DFT results

Lu₂NiP₂ (P6₃/mmc); DFT-r2SCAN; density 8.78 g/cm³; energy above competing phases 18 meV/atom; cohesive energy 5.49 eV/atom; states at Fermi level 0.29 per eV per atom
LiGe₂As₂ (R-3m); rev-vdW-DF2; density 4.95 g/cm³; energy above competing phases 36 meV/atom; states at Fermi level 0.33 per eV per atom